With LDA, we obtain for H$_{2}$InIBr$_{4}$ in P1 (remark: doubtful: it includes the strain energy of another functional's geometry) an alloy formation enthalpy from the P1 parent compounds H$_{2}$InI$_{5}$ and H$_{2}$InBr$_{5}$ of 14.74 meV atom⁻¹.